First-principles data

| compound | symmetry | system | functional | result |
|---|---|---|---|---|
| hexagonal ordered Hf0.5Zr0.5N (11-20) | P-6m2, hexagonal | 4.7 Å thick film | LDA | mean distance to the nearest neighbour 2.089 Å; distance between the film's outermost nuclei 3.014 Å; shortest distance between two atoms 2.035 Å |
| rhombohedral PbGeCTe | R3m, rhombohedral | 2D sheet, N = 3 layers | rev-vdW-DF2 | mean distance to the nearest neighbour 2.293 Å; height between the outermost atoms 24.01 Å; mean spacing of the layers 9.141 Å |
| rhombohedral SbAs (11-20) | R3m, rhombohedral | 8.1 Å thick film | LDA | mean distance to the nearest neighbour 2.666 Å; distance between the film's outermost nuclei 6.159 Å; shortest distance between two atoms 2.642 Å |
| CuSn3O4 | I4mm | sheet, 2 layers | rev-vdW-DF2 | mean distance to the nearest neighbour 2.059 Å; height between the outermost atoms 7.236 Å; mean spacing of the layers 4.829 Å |
| ZnPtAs2 | R3m | (11-20) surface, 4.1 Å film | PBE | mean distance to the nearest neighbour 2.406 Å; distance between the film's outermost nuclei 3.325 Å; shortest distance between two atoms 2.390 Å |
| hexagonal Ag2GaSn (11-20) | P-6m2, hexagonal | 4.8 Å thick film | PBE | mean distance to the nearest neighbour 2.753 Å; distance between the film's outermost nuclei 3.274 Å; shortest distance between two atoms 2.689 Å |
| trigonal InGaNAs (11-20) | P3m1, trigonal | 3.7 Å thick film | PBE | mean distance to the nearest neighbour 2.096 Å; distance between the film's outermost nuclei 3.048 Å; shortest distance between two atoms 1.879 Å |
| cubic IrSi2 (111) | Fm-3m, cubic | 13.1 Å thick film | r2SCAN | mean distance to the nearest neighbour 2.428 Å; distance between the film's outermost nuclei 11.12 Å; shortest distance between two atoms 2.414 Å |
| TiVO4 | I-4m2 | (100) surface, 5.7 Å film | PBE | mean distance to the nearest neighbour 1.847 Å; distance between the film's outermost nuclei 4.585 Å; shortest distance between two atoms 1.748 Å |
| orthorhombic ZrGeTe4 | Cmc21, orthorhombic | 2D sheet, N = 2 layers | PBE+D3(BJ) | mean distance to the nearest neighbour 2.743 Å; height between the outermost atoms 15.26 Å; mean spacing of the layers 7.858 Å |
| monoclinic InSn (010) | C2/m, monoclinic | 6.8 Å thick film | PBEsol | mean distance to the nearest neighbour 3.112 Å; distance between the film's outermost nuclei 4.662 Å; shortest distance between two atoms 3.058 Å |
| rhombohedral C4Si (10-11) | R-3m, rhombohedral | 7.1 Å thick film | PBEsol | mean distance to the nearest neighbour 1.544 Å; distance between the film's outermost nuclei 7.166 Å; shortest distance between two atoms 1.322 Å |
| AuGa2 | Fm-3m | (111) surface, 3.5 Å film | PBEsol | mean distance to the nearest neighbour 2.552 Å; distance between the film's outermost nuclei 1.167 Å; shortest distance between two atoms 2.552 Å |
| 1T-LiTiS2 (10-10) | - | 5.9 Å thick film | PBEsol | mean distance to the nearest neighbour 2.403 Å; distance between the film's outermost nuclei 4.854 Å; shortest distance between two atoms 2.362 Å |
| orthorhombic Sb2Se3 | Pnma, orthorhombic | 2D sheet, N = 2 layers | PBE+D3(BJ) | mean distance to the nearest neighbour 2.676 Å; height between the outermost atoms 11.22 Å; mean spacing of the layers 5.960 Å |
| beta-MoSi2 (0001) | - | 8.8 Å thick film | PBEsol | mean distance to the nearest neighbour 2.486 Å; distance between the film's outermost nuclei 6.634 Å; shortest distance between two atoms 2.437 Å |
| trigonal RuIr (10-10) | P-3m1, trigonal | 4.7 Å thick film | PBEsol | mean distance to the nearest neighbour 2.592 Å; distance between the film's outermost nuclei 2.832 Å; shortest distance between two atoms 2.573 Å |
| monoclinic CoNiSi2 (100) | P21, monoclinic | 8.9 Å thick film | PBE | mean distance to the nearest neighbour 2.272 Å; distance between the film's outermost nuclei 7.926 Å; shortest distance between two atoms 2.216 Å |
| baddeleyite TiO2 (100) | - | 9.4 Å thick film | PBEsol | mean distance to the nearest neighbour 1.867 Å; distance between the film's outermost nuclei 8.700 Å; shortest distance between two atoms 1.775 Å |
| Ge5Si2C | P3m1 | (11-20) surface, 3.8 Å film | LDA | mean distance to the nearest neighbour 2.144 Å; distance between the film's outermost nuclei 2.715 Å; shortest distance between two atoms 1.785 Å |
| orthorhombic Co2NiSi6 (100) | Immm, orthorhombic | 3.8 Å thick film | PBEsol | mean distance to the nearest neighbour 2.280 Å; distance between the film's outermost nuclei 2.107 Å; shortest distance between two atoms 2.270 Å |
| CoCuSi2 | - | (010) film, about 11 Å thick (on the ordered crystal's own axes), with Li for the outermost Cu | PBEsol | mean distance to the nearest neighbour 2.309 Å; height between the outermost atoms 10.89 Å; distance from a replaced site to the nearest atom of the rest of the film 2.567 Å |
| orthorhombic HfZrPdPtSi2 (010) | Pmc21, orthorhombic | 7.5 Å thick film | PBEsol | mean distance to the nearest neighbour 2.542 Å; distance between the film's outermost nuclei 6.141 Å; shortest distance between two atoms 2.424 Å |
| CoNiSi4 | R-3m | (11-20) surface, 5.7 Å film | r2SCAN | mean distance to the nearest neighbour 2.291 Å; distance between the film's outermost nuclei 3.836 Å; shortest distance between two atoms 2.279 Å |